First-principles data

C6FI2N3O6 (No. 5), under 0.5 GPa by r2SCAN+D3(BJ) -> calculated smallest direct gap 2.183 eV
Cs4RbLiO2Se (No. 123) by r²SCAN -> calculated smallest direct gap 1.169 eV